{"compound": "Bi2InTe4", "space_group": "R-3m", "method": "r²SCAN+rVV10", "unscreened Drude plasma energy [eV]": 2.54, "lowest of the three principal unscreened plasma energies [eV]": 2.29, "interband absorption onset energy [eV]": 0.66, "solar absorptance αs (opaque) [%]": 44, "fraction of daylight transmitted by a 10-nm-thick film [%]": 14, "average imaginary part of the interband relative permittivity (800–2500 nm)": 14}
{"compound": "La4Ni2Ru", "space_group": "I-42d", "method": "r2SCAN", "unscreened Drude plasma energy [eV]": 1.53, "lowest of the three principal unscreened plasma energies [eV]": 1.47, "lowest plasmon energy ħω_pl [eV]": 10.45, "−ε1/ε2 at 633 nm": 0.10, "solar absorptance αs (opaque) [%]": 39, "fraction of daylight transmitted by a 10-nm-thick film [%]": 17}
{"compound": "HfFe4In", "space_group": "F-43m", "method": "r2SCAN", "unscreened Drude plasma energy [eV]": 2.85, "lowest plasmon energy ħω_pl [eV]": 16.60, "solar absorptance αs (opaque) [%]": 40, "fraction of daylight transmitted by a 10-nm-thick film [%]": 24, "average imaginary part of the interband relative permittivity (800–2500 nm)": 54}
{"compound": "Ca4PtAg3", "space_group": "Pm", "method": "r2SCAN", "unscreened Drude plasma energy [eV]": 4.10, "lowest of the three principal unscreened plasma energies [eV]": 3.64, "lowest plasmon energy ħω_pl [eV]": 8.96, "−ε1/ε2 at 633 nm": 0.60, "solar absorptance αs (opaque) [%]": 36, "fraction of daylight transmitted by a 10-nm-thick film [%]": 41}
{"compound": "Ru2Rh4Pd", "space_group": "R-3m", "method": "r2SCAN", "unscreened Drude plasma energy [eV]": 7.75, "lowest of the three principal unscreened plasma energies [eV]": 6.12, "lowest plasmon energy ħω_pl [eV]": 9.33, "−ε1/ε2 at 633 nm": 0.99, "solar absorptance αs (opaque) [%]": 18, "fraction of daylight transmitted by a 10-nm-thick film [%]": 9}
{"compound": "HfRh4Zn3", "space_group": "P4/mmm", "method": "r2SCAN", "unscreened Drude plasma energy [eV]": 4.57, "lowest of the three principal unscreened plasma energies [eV]": 4.38, "lowest plasmon energy ħω_pl [eV]": 14.09, "solar absorptance αs (opaque) [%]": 45, "fraction of daylight transmitted by a 10-nm-thick film [%]": 22, "energy width ΔE of the hyperbolic window [eV]": 0.00}
{"compound": "Ba2Au3In4Bi", "space_group": "P-4m2", "method": "r2SCAN", "unscreened Drude plasma energy [eV]": 3.30, "lowest of the three principal unscreened plasma energies [eV]": 1.87, "lowest plasmon energy ħω_pl [eV]": 10.36, "−ε1/ε2 at 633 nm": 0.26, "solar absorptance αs (opaque) [%]": 38, "fraction of daylight transmitted by a 10-nm-thick film [%]": 27}
{"compound": "YAgInSn", "space_group": "Pmmm", "method": "r2SCAN", "unscreened Drude plasma energy [eV]": 5.59, "lowest of the three principal unscreened plasma energies [eV]": 5.25, "lowest plasmon energy ħω_pl [eV]": 12.59, "−ε1/ε2 at 633 nm": 0.53, "solar absorptance αs (opaque) [%]": 34, "fraction of daylight transmitted by a 10-nm-thick film [%]": 21}
{"compound": "YMg9Ag3", "space_group": "C2/m", "method": "r2SCAN", "unscreened Drude plasma energy [eV]": 4.83, "lowest of the three principal unscreened plasma energies [eV]": 4.66, "lowest plasmon energy ħω_pl [eV]": 10.48, "−ε1/ε2 at 633 nm": 0.61, "solar absorptance αs (opaque) [%]": 26, "fraction of daylight transmitted by a 10-nm-thick film [%]": 24}
{"compound": "Mg5AgIn6", "space_group": "Immm", "method": "r2SCAN", "unscreened Drude plasma energy [eV]": 8.37, "lowest of the three principal unscreened plasma energies [eV]": 8.05, "lowest plasmon energy ħω_pl [eV]": 11.45, "−ε1/ε2 at 633 nm": 0.87, "solar absorptance αs (opaque) [%]": 17, "fraction of daylight transmitted by a 10-nm-thick film [%]": 13}
{"compound": "La2Pt4Ge3Bi", "space_group": "P-4m2", "method": "r2SCAN", "unscreened Drude plasma energy [eV]": 4.39, "lowest of the three principal unscreened plasma energies [eV]": 3.64, "lowest plasmon energy ħω_pl [eV]": 13.03, "−ε1/ε2 at 633 nm": 0.21, "solar absorptance αs (opaque) [%]": 42, "fraction of daylight transmitted by a 10-nm-thick film [%]": 35}
{"compound": "ZnGa6Al12", "space_group": "R-3", "method": "r2SCAN", "unscreened Drude plasma energy [eV]": 6.65, "lowest of the three principal unscreened plasma energies [eV]": 6.40, "lowest plasmon energy ħω_pl [eV]": 14.71, "−ε1/ε2 at 633 nm": 1.6, "solar absorptance αs (opaque) [%]": 12, "fraction of daylight transmitted by a 10-nm-thick film [%]": 8}
{"compound": "Y2W3Si4", "space_group": "P2_1/c", "method": "r2SCAN", "unscreened Drude plasma energy [eV]": 2.04, "lowest of the three principal unscreened plasma energies [eV]": 1.69, "lowest plasmon energy ħω_pl [eV]": 19.03, "solar absorptance αs (opaque) [%]": 47, "fraction of daylight transmitted by a 10-nm-thick film [%]": 25, "energy width ΔE of the hyperbolic window [eV]": 0.00}
{"compound": "VWN", "space_group": "P4/nmm", "method": "r2SCAN", "unscreened Drude plasma energy [eV]": 3.53, "lowest of the three principal unscreened plasma energies [eV]": 2.39, "lowest plasmon energy ħω_pl [eV]": 12.49, "solar absorptance αs (opaque) [%]": 42, "fraction of daylight transmitted by a 10-nm-thick film [%]": 17, "energy width ΔE of the hyperbolic window [eV]": 0.00}
{"compound": "PrNi2Sb2", "space_group": "I4/mmm", "method": "r2SCAN", "unscreened Drude plasma energy [eV]": 4.40, "lowest of the three principal unscreened plasma energies [eV]": 4.19, "lowest plasmon energy ħω_pl [eV]": 15.33, "−ε1/ε2 at 633 nm": 0.03, "solar absorptance αs (opaque) [%]": 46, "fraction of daylight transmitted by a 10-nm-thick film [%]": 32}
{"compound": "MnFeRuSi", "space_group": "F-43m", "method": "r2SCAN", "unscreened Drude plasma energy [eV]": 3.03, "lowest plasmon energy ħω_pl [eV]": 20.72, "solar absorptance αs (opaque) [%]": 46, "fraction of daylight transmitted by a 10-nm-thick film [%]": 19, "average imaginary part of the interband relative permittivity (800–2500 nm)": 32}